Within r2SCAN + harmonic transition-state theory, an O vacancy in the interface region of SiO2 on Si(001), model 3 (0.9 Å into the Si from interface 1, total charge 0, reaction: among the atoms of Si-Si + NH3, a step that breaks N-H and forms Si-H) (remark: one path at one site in one model; a more direct path may be much lower; only H's modes are counted; no tunnelling; not checked against measurements) is found to have a KIE (k_H/k_D) of the forward reaction at 125 °C of 5.4, a KIE (k_H/k_D) of the forward reaction at 400 °C of 2.8, a deuterium kinetic isotope effect (k_H/k_D) for the backward reaction at 125 °C of 2.0 and a deuterium kinetic isotope effect (k_H/k_D) for the backward reaction at 400 °C of 1.7.
A Si dangling bond (backed by two Si and one Ge, a centre of the Pb family) near the interface of SiO2 on fully strained Si0.5Ge0.5(001) (a_∥ = a_Si) (0.9 Å into the Si0.5Ge0.5 from interface 1, total charge 0, reaction: Si-H → bare Si + H in a nearby bond) was studied in r2SCAN + harmonic transition-state theory (remark: one path at one site in one model; more than one step, with one saddle converged; only H's modes are counted; no tunnelling; the same calculation in HSE06 missed its lab check), where its KIE (k_H/k_D) of the forward reaction at 125 °C equals 1.9 and its KIE (k_H/k_D) of the forward reaction at 400 °C equals 1.6.